Calculated properties

- diamond cubic Si (Fd-3m), Mo on Si's site, charge 0, spin 1, about Td symmetry: HSE06 hybrid DFT combined contribution of all molybdenum atoms to the net spin magnetisation 1.85 electrons, combined contribution of all silicon atoms to the net spin magnetisation 0.15 electrons